Ta3MoAu2 (Amm2) by rSCAN (remark: doubtful: it includes the strain energy of another functional's geometry) → mixing enthalpy with respect to Fmmm Ta$_2$Au and Fmmm Mo$_2$Au -38.31 meV atom⁻¹